Compound & System & Theory & Remark & Surface reaction barrier from the adsorbed reactant, E$_{act}$ [eV] & E$_{TS}$ − E(separated reactants) [eV] & Activation energy of the reverse reaction starting from the adsorbed products [eV] & Energetic span δE, max(E$_j$ − E$_i$) with state j after state i, desorption included [eV] \\
\hline
α-cristobalite SiO2(101) with 4.9 single silanols per nm² & reaction O-BCl2* + H2O + H2O → O-BCl(OH)* + HCl + H2O (co-reactant's ligand exchange; following O-H* + BCl3 → O-BCl2* + HCl; the grafted B is bonded to one O of the surface), 1.63 nm² cell & rev-vdW-DF2//r2SCAN+rVV10 & r2SCAN+rVV10 missed its lab check on barriers & 0.26 & -1.31 & 0.11 & 1.10 \\